Simulation summary

| crystal | case | functional | remark | minimum segregation energy over all sites, referenced to an interstitial site in bulk RhAl (negative = attractive) [eV] |
|---|---|---|---|---|
| carbon interstitial at the Σ5 (310)[001] symmetric tilt GB in RhAl (CsCl structure type) | solute coverage of one atom per 0.84 nm² | RPBE | not checked against measurements | -2.52 |